First-principles data

With DFT (LDA), we obtain for SnGeS₂Se₂ (space group P2₁/m, #11) a calculated direct band gap of 0.330 eV.
With r2SCAN+SOC, we obtain for Y₃Au₂Zn₃ (space group Cmcm, #63) (remark: doubtful: it includes the strain energy of another functional's geometry) a ΔH_f of -0.67 eV atom⁻¹.
With DFT-PBEsol, we obtain for Ir₄PtAl₅ (space group P4/mmm, #123) a calculated E_gap of 0.00 eV.
With HSE12s, we obtain for Ti₅Cu₃Al₂ (space group P3m1, #156) a density of states N(E) averaged over approximately E_F ± 0.4 eV of 0.560 states/eV per atom.
Calculations on CrPt₁₂Pd₃ (space group P4/mmm, #123) with SevenNet-0 (machine-learned potential) yield a single-crystal elastic constant C44 of 81.67 GPa and a Poisson's ratio (Hill) of 0.390.
With DFT-r2SCAN, we obtain for a neutral Fe vacancy in FePd2Ni5 (space group Pbam) (32-atom cell) an average nearest-neighbor outward relaxation at the defect site of -0.019 Å and a maximum displacement of a host atom from its unrelaxed position of 0.132 Å.
With DFT-HSE06, we obtain for CsKSr₂STe₂ (space group Cm, #8) an atomic volume of 40.8 Å³/atom.
Calculations on a neutral Sc vacancy (next to 1 Au and 6 Ga) in Sc4AuGa3 (space group Pmm2) (32-atom cell) with DFT-PBEsol yield a density of states N(E) averaged over approximately E_F ± 0.4 eV of 0.802 states/eV per atom.